First-principles data

According to HSE06+D3(BJ)//r²SCAN+rVV10, Rh_6 on α-cristobalite SiO$_2$(101) with 4.9 F/nm² (lowest-energy isomer identified, without surface reaction) (remark: the same calculation in r2SCAN+rVV10 missed its lab check; rests on an intact structure that is metastable against reacting with the surface) has a dissociation energy into adsorbed 4-atom and 2-atom clusters of 4.48 eV.
At the PBEsol level, Mn6 cluster adsorbed on monolayer MoS$_2$ (lowest-energy isomer identified, without surface reaction) (remark: the same calculation in r2SCAN+rVV10 missed its lab check; rests on an intact structure that is metastable against reacting with the surface) shows a dissociation energy into adsorbed 4-atom and 2-atom clusters of 1.88 eV and a dissociation energy into adsorbed 3-atom and 3-atom clusters of 1.30 eV.